| compound | system | theory | remark | result |
|---|---|---|---|---|
| N on O's site in a stack of amorphous Al2O3 between TiN(001) electrodes with 5.2 more O per nm² | 5.3 Å from the electrode's outer plane at interface 1, in the amorphous Al2O3, at a site bonded to 3 Al, 8.6×10¹³ per cm² | hybrid DFT (HSE06) | one site in one model; the defect moves or rebonds away from this site | equilibrium defect charge state at the electrode's Fermi level 2 e; electron transfer to the electrode from the defect (QTAIM/Bader), number of electrons 0.75; d_min of the N atom (bond to O) 1.340 angstrom; Bader charge on N -0.81 e |
| Al on Ta's site in a stack of amorphous Ta2O5 between TiN(001) electrodes with 5.2 more O per nm² | 10.0 Å from the electrode's outer plane at interface 1, in the amorphous Ta2O5, at a site bonded to 7 O, 8.6×10¹³ per cm² | LAK | one site in one model | equilibrium defect charge state at the electrode's Fermi level -2 e; electron transfer to the electrode from the defect (QTAIM/Bader), number of electrons -0.60; Bader charge on Al 2.61 e |